First-principles data

We ran r2SCAN+rVV10 on GaSc3O6 in R3 (-1% isotropic strain within the (0001) plane) and found that its electron effective mass is 1.81 mₑ.
When MgCdCu4Si2Se8 in Pm (ε_biax = +2% in the (001) plane, all other strains zero) is calculated with PBE, the electron effective mass is 0.10 mₑ.